With HSE06 ΔSCF, we obtain for an O atom (bonded to 1 Ga at 1.94 Å and 3 Zn at 1.98 to 2.09 Å; 2.9 Å from the defect's centre; 2.2 Å into the amorphous InGaZnO4 from the interface) at interstitial O (charge -2; 1.8 Å into the amorphous InGaZnO4 from the interface) in a stack of bilayer of a-SiO2 on top of a-InGaZnO4 (remark: atoms' shifts narrowly missed their lab check; one small model of the interface; includes a wider rearrangement of the stack) an O 1s chemical shift from the average binding energy in the bulk-like region of the amorphous InGaZnO4 in the absence of the defect of -0.08 eV.
With PBEsol ΔSCF on HSE06 geometries, we obtain for an O atom (bonded to 1 Si at 1.64 Å and 2 Hf at 2.17 to 2.27 Å; 2.1 Å from the defect's centre; 0.1 Å into the monoclinic HfO2 from the interface) at an O vacancy (charge +2; 0.7 Å into the monoclinic HfO2 from the interface) in a stack of m-HfO2(001)/a-SiO2 heterostructure (remark: atoms' shifts narrowly missed their lab check; one small model of the interface) an O 1s XPS peak shift on the binding-energy scale, measured from the mean position inside the defect-free monoclinic-phase HfO2 of 1.85 eV, an initial-state contribution to the O 1s core-level shift relative to the average line inside defect-free monoclinic HfO2 of 1.21 eV and a final-state (screening) contribution to the O 1s binding-energy shift with respect to the mean peak position inside the monoclinic HfO2 without the defect of 0.64 eV.
Calculations on an O atom (bonded to 2 O) of intact adsorbed O3 on bare Co(0001) (coverage 1.19 per nm²) with r2SCAN ΔSCF on r2SCAN+rVV10 geometries (remark: not checked against measurements; at best metastable, as a reacted form is lower) yield a core-level O 1s binding-energy shift (relative to O bonded to 2 O in gaseous O3, after adding the adsorbate-free surface's work function) of -9.69 eV, an initial-state part of the O 1s shift (relative to O bonded to 2 O in gaseous O3, after adding the adsorbate-free surface's work function) of -4.43 eV and a final-state (screening) part of the O 1s shift (relative to O bonded to 2 O in gaseous O3, after adding the adsorbate-free surface's work function) of -5.26 eV.
With r2SCAN ΔSCF, we obtain for the complex formed by a Si dopant on a Zr site and a Sc dopant on a Zr site in monoclinic zirconium oxide (P21/c, no. 14) (charge -1, atom: O with 1 Si at 1.65 Å, 1 Zr at 2.22 Å and 1 Sc at 2.31 Å, 1.7 Å from the defect) (remark: such values missed their lab check) an O 1s XPS chemical shift vs. the equivalent site in the defect-free crystal of 0.49 eV, an O 1s core-level binding energy shift relative to the average over O sites in the perfect crystal of 0.26 eV, an initial-state O 1s binding-energy shift with respect to the corresponding site in the pristine crystal of 0.09 eV and a core-hole screening component of the oxygen 1s XPS chemical shift vs. the same crystallographic site in the defect-free crystal of 0.40 eV.